r²SCAN predicts that an O atom (bonded to 1 In and 2 Ga; 2.54 Å from the defect) at interstitial H (charge -1; as H on metal; nearest metals In at 1.9 Å, Ga at 2.4 Å, In at 2.6 Å, Ga at 2.9 Å and In at 3.0 Å) in In-Ga-O in the amorphous phase (In:Ga at. ratio 2:1) (remark: such values missed their lab check; a learned potential made the glass; usually not the lowest form at this charge) has an oxygen-17 quadrupolar coupling C_Q of 5.64 MHz and a quadrupolar asymmetry parameter ηQ of 0.38.
LAK on r2SCAN geometries predicts that an O atom (bonded to 1 In and 2 Ga at 1.84 to 2.11 Å) (the lower in coupling of 2 such) in amorphous InGaZnO₄ with a low mass density of 4.75 g cm⁻³ (quenched structure 5, no defects) (remark: such values missed their lab check; a learned potential made the glass) has an oxygen-17 quadrupolar coupling C_Q of 4.67 MHz.
r2SCAN+rVV10 predicts that the reaction 1/2 H2(g) → H(surface) on originally adsorbate-free Ge(100) with buckled dimer rows in p(2×2) order, with 7.8 H nm⁻² added by adsorption (lateral cell area of 1.28 nm²) (remark: this method missed its lab check on metals; a rebuilt layer, which a real surface needn't reach) has a cumulative average reaction energy up to this coverage, starting from zero of -0.53 eV and a mean energy of reaction for raising the coverage from 6.2 per nm² to this value of 0.01 eV.
rev-vdW-DF2 predicts that the reaction CH3CH2CHC* → CH2CH2CHC* + H* on Ru(0001) (remark: this method missed its lab check) has a transition-state energy relative to the adsorbed reactant of 0.64 eV.
ωB97M-V//r2SCAN+rVV10 predicts that the reaction [CH3O3S]* + Ru(EtCp)2 → EtCp* + [CH3O3S]Ru(EtCp) (Ru(EtCp)2 = bis(ethylcyclopentadienyl)ruthenium) at a full inhibitor layer of methanesulfonic acid (bound by MeSO3H + OH* → CH3SO3* + H2O; 0.7 per nm²) on methylated a-SiO₂ slab modeling SiOCH, bearing 2.8 Si-CH₃ groups and 1.4 OH groups per nm² (lateral cell area: 1.45 nm²) (remark: not checked against measurements; one patch of a glass that a learned potential made; the slab may have a lower form) has a ΔEr for forming the adsorbed products from the non-interacting reactants of 2.13 eV and a ΔE, separated reactants → separated products of 2.59 eV.
r2SCAN+rVV10 gives benzene adsorbed on Ir(111), with a quarter layer of O in fcc hollows (2×2) (undissociated, 0.98 molecules/nm²) (remark: a bond of the surface opens) a shortest C-Ir bond length between adsorbate and surface of 2.14 Å, a shortest C-O bond length between adsorbate and surface of 1.40 Å, a largest change in carbon-carbon bond length on adsorption of 0.124 Å and a largest change in C-H bond length on adsorption of 0.022 Å.
PBEsol predicts that Pca21-phase HfO₂ with silicon on 3.12% of its cation sites and charge-uncompensated vacancies on 1.56% of its O sites (zero stress, single Hf₃₁SiO₆₃ SQS, single domain, axis 1 ∥ long axis, axis 3 ∥ P (fluorite reference)) (remark: not checked against measurements) has a piezoelectric strain coefficient d33 of -2.7 pm/V, a piezoelectric strain coefficient d31 of -2.7 pm/V, a piezoelectric strain coefficient d32 of -1.2 pm/V, a piezoelectric strain coefficient d15 of -3.1 pm/V, a piezoelectric strain coefficient d24 of 8.9 pm/V and a clamped-film piezoelectric coefficient d33,f along c of -3.91 pm/V.
r²SCAN gives the bcc W(110) / CsCl-type NiAl(110) junction (listed from the bottom up, matched at 6:4 surface cells, strained by up to 2.2%, each crystal's close-packed rows turned from the last one's by 16°) (remark: this method missed its lab check; an idealized interface) a work of adhesion between lower W and upper NiAl of 4.01 J m⁻².
transition-state theory on r2SCAN+rVV10 gives the reaction MoO2Cl2 → MoO2Cl* + Cl* at a full inhibitor layer of 1,2,4-triazole (bound by triazole → C2H2N3* + ½ H2; 5.6 per nm²) on TiN (100), bare (lateral cell area 1.78 nm², under 10 Pa of gas) (remark: not checked against measurements; the product can fall back, so it assumes a further step that takes 1 s; with estimated vibrations) a log10 of the net turnover frequency in s⁻¹ at 250 °C, neglecting competing reactions of -11.6, a log10 of the net turnover frequency in s⁻¹ at 400 °C, neglecting competing reactions of -11.6 and a log10 of the net turnover frequency in s⁻¹ at 550 °C, neglecting competing reactions of -12.0.
binary-encounter-Bethe (BEB) theory on Hartree-Fock orbitals with an ωB97M-V threshold predicts that gaseous WSCl3 (name: trichlorosulfidotungsten) (remark: not checked against measurements; Hartree-Fock's electronic state may differ from DFT's) has a total ionisation cross section σ_ion for 10 eV electrons of 0.184 Å², a total ionisation cross section σ_ion for 12 eV electrons of 0.459 Å², a total ionisation cross section σ_ion for 15 eV electrons of 1.94 Å², a total ionisation cross section σ_ion for 20 eV electrons of 6.05 Å², a total ionisation cross section σ_ion for 30 eV electrons of 11.3 Å² and a total ionisation cross section σ_ion for 50 eV electrons of 15.5 Å².
rev-vdW-DF2 gives Mo((CH3)3CN)2Cl adsorbed on Mo(110) (remark: some starts fell apart, so it may be short-lived) a Mo–Cl bond length in the adsorbate of 2.62 Å.
PBEsol on r2SCAN geometries gives Pt solute atom at an Cu lattice site, coherent TB on (111), in cubic Cu (Fm-3m) (remark: not checked against measurements) a ΔE_seg (site adjacent to the fault plane, nearest position, negative = segregation favored) of 0.000 eV and a minimum segregation energy among sites near the fault, negative if attractive of -0.005 eV.
r²SCAN predicts that a C antisite on the Si site in 4H-SiC (4H polytype, charge 0, C3v symmetry, local vibrational mode: the 2nd highest of 3, 2-fold degenerate, in a phonon gap) has a squared amplitude of the mode's normalized mass-weighted eigenvector on one C atom 1.67 Å from the defect's C of 0.20, a proportion of the vibrational mode's kinetic energy localised on the carbon neighbour with the greater share among the 2 at 1.68 Å from the defect's carbon of 0.20, an E_kin(atom)/E_kin(mode) for C at 1.68 Å from the defect C (smaller ratio of 2 such atoms) of 0.18, a fractional contribution of the defect's carbon atom to the kinetic energy of the mode of 0.15 and a squared amplitude of the mode's normalized mass-weighted eigenvector on one C atom 1.69 Å from the defect's C of 0.03.
ωB97M-V/SMD//B3LYP-D4 with no outer waters predicts that the aqueous conversion of [Ag(NO3)(H2O)3] (distorted tetrahedral, singlet, ligand bound by 1 O) to [Ag(NO3)(H2O)] (linear, singlet, ligand bound by 1 O) (balanced by liquid water; ligand, in any protonation state: nitrate) (remark: not checked against measurements) has a standard Gibbs energy change (ΔG°, 25 °C) of -6.1 kJ/mol.
HSE06 predicts that a S-on-F substitution in tetragonal MgF₂ (remark: a further charge may be stable; not checked against measurements) has a minimum stable charge q_min of -1 e.
dielectric-dependent range-separated hybrid r2SCAN gives In_B–V_N complex in free-standing monolayer h-BN a charge state with the lowest formation energy at midgap EF of 0.00 e, a maximum stable defect charge q_max of 1 e and a most negative thermodynamically stable charge of -1 e.
RPBE gives OH adsorbed on bare Rh(111) (coverage 1.01 per nm², intact) (remark: the same calculation in r2SCAN+rVV10 missed its lab check) an adsorbate binding energy Eb (more negative = stronger binding) of -2.47 eV.
r2SCAN with HSE06 band edges gives a Cr interstitial defect in hexagonal GaN (remark: a lower state may be missing; less sure for a partly filled d or f shell; an unsure finite-size correction; the host's gap may be too narrow) an ε(+3/+2) − Ev of 1.63 eV and an Ec − ε(+3/+2) of 1.58 eV.
RPBE on rescaled rev-vdW-DF2 geometries predicts that atomic oxygen incorporated interstitially just below the Si-terminated (110) facet of Mo₃Si (adsorbate density 4.4 O nm⁻² (3/cell), lowest-energy subsurface position of the weakest-bound atom for depths down to 2.15 Å, remaining adsorbates on the surface) (remark: the same calculation in rev-vdW-DF2 missed its lab check on pure metals; a host atom moved far off its site) has an E_rel with respect to O_ads of 1.89 eV.
RPBE on rescaled r2SCAN geometries gives a S interstitial defect in cubic Ni-Al compound NiAl (Pm-3m) (P_S₂ = 1 bar, solid solution only, compounds not considered) (remark: not checked against measurements) a log₁₀ ceq (dissolved S atoms per host atom, T = 100 °C) of -50.0, a log₁₀ ceq (dissolved S atoms per host atom, T = 400 °C) of -29.5 and a log₁₀ ceq (dissolved S atoms per host atom, T = 800 °C) of -20.0.
PBEsol predicts that Hf₀.₅Zr₀.₅O₂ in the polar orthorhombic Pca2_1 structure with La replacing 3.12% and Y replacing 3.12% of the cations, charge-balanced by vacancies on 1.56% of the O sites (unstressed, a single quasi-random Hf₁₅Zr₁₅LaYO₆₃ supercell, uniform P reversal in which polar and spacer layers trade places) (remark: not checked against measurements) has a ΔE(reversed − initial), same dopant site occupancy of 16.5 meV per formula unit and a spontaneous polarisation along c, taken as half the switched charge of 48.3 μC/cm2.
r2SCAN+rVV10 predicts that a free-standing (100) film of 8 cation layers cut from cubic (Fm-3m) HfO2 (bare, held to its symmetry) (remark: not checked against measurements; keeps its phase only while its symmetry is held) has a diagonal component of the surface stress tensor along the 5.04 Å cell edge (tension positive) of -7.11 N/m, a surface stress component perpendicular to the 5.04 Å axis (positive in tension) of -0.92 N/m and an unsigned shear surface stress along the cell's 5.04 Å side of 0.00 N/m.
r²SCAN predicts that an O atom (bonded to 1 In, 1 Ga and 1 Zn; 3.25 Å from the defect) at interstitial H (charge +1; as a hydroxyl; nearest metals In at 2.6 Å, Zn at 2.7 Å, In at 2.7 Å, In at 2.7 Å and In at 2.8 Å) in amorphous 2:1:2 indium-gallium-zinc oxide (remark: not checked against measurements; a learned potential made the glass; without the cell's charged background, about 0.2 eV higher per unit of positive charge; with the core hole its sign may differ) has an O 1s binding energy shift without final-state effects, relative to the O average in the defect-free film of -0.05 eV and an initial-state contribution to the O 1s binding energy shift, referenced to the same atom with no defect present of 0.01 eV.
r²SCAN gives a Ga-on-Al substitution in θ-Al₂O₃ (C2/m) (minimum-energy configuration at every charge state) (remark: not checked against measurements) a defect relaxation volume for q = 0 of 2.3 Å^3, a slope of the defect formation energy versus biaxial strain in the (001) plane (tensile positive) for charge state 0 of -40 meV/% and a slope of defect formation energy vs. axial tensile strain, uniaxial stress in the [100] direction, q = 0 of -11 meV/%.